{"formula": "MgSnF6 (magnesium tin fluoride)", "sg": "Fm-3m, no. 225", "xc": "LC-ωPBE", "computed band gap [eV]": 13.48}
{"formula": "intermetallic LaZr5Al4", "sg": "P4/mmm, no. 123", "xc": "r2SCAN", "volume [Å³ per atom]": 20.9}
{"formula": "Ba2CaSnTe4", "sg": "P2/m", "xc": "PBEsol", "bulk modulus [GPa]": 37}
{"formula": "BaLa2O4", "sg": "Fd-3m", "xc": "r2SCAN", "volume [Å³ per atom]": 20.6}